DFT results

[r2SCAN] orthorhombic ordered Mg0.2Hg0.4Zn0.4Se [No. 20]: ΔEf = -0.71 eV per atom
[r2SCAN+rVV10] triclinic Nb2PbO2F8 [No. 2]: hole eff. mass (directional harmonic avg.) = 1.740 m₀
[PBEsol] LuRhIn5 [P4/mmm], on the lattice of ScRhIn5: calculated bandgap = 0.00 eV
[r2SCAN] monoclinic Hg2Cd4SeTe5 [No. 8]: lattice constant a = 17.02 Å, length of lattice vector b = 4.595 Å, c-axis length = 10.95 Å, density = 6.317 g/cm3, average nearest-neighbor distance = 2.785 Å, conventional-cell β = 105.6 deg
[PET-OMat-S (machine-learned potential)] tetragonal Co4Ir [No. 87]: second-order elastic constant C44 = 139.5 GPa, Poisson's ratio νH in the Hill approximation = 0.212, speed of sound (longitudinal, polycrystalline) = 4.660 km/s, polycrystalline shear wave velocity = 2.816 km/s, Debye temperature from elastic constants = 408.5 K
[PET-OMat-S (machine-learned potential)] tetragonal Ba3AsClBr2 [No. 123], on the lattice of Sr3AsClBr2: second-order elastic constant C44 = 6.59 GPa, Poisson's ratio νH in the Hill approximation = 0.342
[DSH] tetragonal ScCs2I5 [No. 123], -0.75% uniaxial strain along [001]: calculated bandgap = 4.63 eV
[SevenNet-0 (machine-learned potential)] rhombohedral ordered Cd0.6Hg0.2Zn0.2S [No. 160]: compression modulus = 55 GPa
[r2SCAN] Ta3Mo2CN4 [P3m1]: ΔEf = -0.88 eV per atom
[PBEsol] L12 Co3V, +0.8% biaxial strain in the (001) plane: density of states N(E) averaged over approximately EF ± 0.2 eV = 0.833 states/eV per atom, average Fermi velocity = 2.804 10⁵ m/s, strain energy per atom = 1.913 meV/atom, ⟨σ∥⟩ (tension positive) = 3.575 GPa
[PBEsol] tetragonal ZnNi8 [No. 139], -2% uniaxial strain along [110]: density of states N(E) averaged over approximately EF ± 0.2 eV = 1.552 states/eV per atom, DOS spin polarization near EF = -68.75 %, largest single-site spin moment (m_max) = 0.507 μ_B, strain energy per atom = 2.035 meV/atom, uniaxial stress σ (positive in tension) = -2.990 GPa
[PBEsol] triclinic HgZn2Te3 [No. 1] (remark: doubtful: the gap is so narrow that the bands may be inverted): hole eff. mass (directional harmonic avg.) = 0.351 m₀
[PET-MAD-S 1.6 (machine-learned potential)] rhombohedral ordered CdS0.25Se0.5Te0.25 [No. 160]: lowest ω_opt(Γ) (< 0 if imaginary) = 41.90 cm^-1
[MS0] monoclinic Al4Cu2Rh [No. 12]: density of states N(E) averaged over approximately EF ± 0.2 eV = 0.335 states/eV per atom
[r2SCAN] rhombohedral AgAu [No. 166]: V/N = 17.4 Å³/atom
[HSE06] trigonal MnSrNa2P2O8 [No. 164]: largest single-site spin moment (m_max) = 4.608 μ_B
[r2SCAN] hexagonal InScK2O4 [No. 187], -1% biaxial strain in the (0001) plane: electron effective mass = 0.51 m₀
[mBEEF] monoclinic ordered Ba1.5Sr0.5PdO3 [No. 5]: electron effective mass = 0.53 m₀
[vdW-DF-cx] orthorhombic In7P3As3Sb [No. 44], +1.12% shear strain between [100] and [001]: calculated bandgap = 0.00 eV
[r2SCAN] monoclinic Sn3Co2Y3 [No. 12], -2.25% biaxial strain in the (001) plane, other dimensions held: average nearest-neighbor distance = 2.694 Å, shortest Sn nearest-neighbour distance = 2.473 Å, longest Sn–neighbour distance in the first coordination sphere = 3.405 Å
[N12] hexagonal GaRhU [No. 189]: total magnetic moment per atom = 0.64 μB per atom [experimental value: saturation moment per atom = 0.13 μB (Fe2P type, polycrystal, 4.2 K, spontaneous moment)]
[HSE06] tetragonal MnMoAs [No. 129]: calculated bandgap = 0.00 eV
[PBEsol] monoclinic CuZnGa2In2O8 [No. 6]: density of states N(E) averaged over approximately EF ± 0.4 eV = 0.166 states/eV per atom, DOS spin polarization near EF = -80.59 %, largest single-site spin moment (m_max) = 0.611 μ_B
[r2SCAN+D3(BJ)] monoclinic C4H3OsO4P [No. 9], on the lattice of C4H3FeO4P: electron effective mass = 2.79 m₀